At the HSE06 hybrid DFT level, ZnHg2Mg2S5 (space group No. 8) shows a harmonic average of the effective mass of holes over crystal directions of 0.498 m_0, a modulus of rigidity (Hill average) of 21.53 GPa, a Hill-averaged Young's modulus of 57.85 GPa, a Hill-averaged Poisson ratio of 0.344, a longitudinal wave velocity of the polycrystalline aggregate of 4.333 km/s and a polycrystalline shear wave velocity of 2.115 km/s.